## Si (Fd-3m, No. 227), interstitial palladium atom at the Frank partial dislocation bounding an extrinsic stacking fault, Burgers vector 1/3⟨111⟩, line along ⟨110⟩, fault plane (111), core structure: 5/7 ring, with every atom fourfold, one defect per 15.4 Å of line
r2SCAN results
distance from Pd to its nearest atom (at the core, charge 0): 2.30 Å
Löwdin charge of Pd (at the core, charge 0): 0.36 e
distance of its best site from the core's centre (charge 0): 1.8 Å
excess Voronoi volume of its best site in the clean core (charge 0): 1.4 %